With SOGGA11, we obtain for Li$_{2}$Ni$_{4}$As$_{3}$P (Amm2) a formation energy per atom of -0.53 eV per atom. With r2SCAN+D3(BJ), we obtain for Cd2SCl2 (P-3m1) a formation energy per atom of -1.13 eV per atom. With BEEF-vdW, we obtain for PdZr$_{2}$ (I4/mcm) a formation energy per atom of -0.43 eV per atom. With PET-MAD-S 1.6 (machine-learned potential), we obtain for MgTiAu$_{2}$ (P6$_{3}$/mmc) a formation energy per atom of -0.40 eV per atom. With HSE06, we obtain for K2AlF5 (P4/mmm) a formation energy per atom of -3.38 eV per atom. With LDA, we obtain for Ge$_{3}$Bi$_{2}$S$_{6}$ (R3m) (remark: doubtful: it includes the strain energy of another functional's geometry) a formation energy per atom of -0.33 eV per atom. With HSE06, we obtain for Ta3NbAs4 (C2) a formation energy per atom of -0.77 eV per atom. Calculations on Fe3NiCo2 (Cmmm) with HSE06 (remark: doubtful: the cell isn't fully relaxed) yield a formation energy per atom of -0.35 eV per atom. Calculations on Ti$_{2}$Hf$_{2}$CN$_{3}$ (Imm2) with LDA (remark: doubtful: it includes the strain energy of another functional's geometry) yield a formation energy per atom of -1.87 eV per atom. Calculations on Li2TeBr6 (P-31m) with LDA yield a formation energy per atom of -1.21 eV per atom. With r2SCAN+SOC, we obtain for GaGe$_{5}$ (P-6m2) a formation energy per atom of 0.51 eV per atom. Calculations on TiZn$_{2}$Ge (P4/mmm) with PBEsol yield a formation energy per atom of -0.34 eV per atom.